- aqueous species Ba(H2O)9²⁺, capped square antiprismatic, singlet: ωB97M-V/SMD//B3LYP-D4 with no outer waters lowest Wiberg bond order from Ba to water 0.03, highest Wiberg bond order from Ba to water 0.04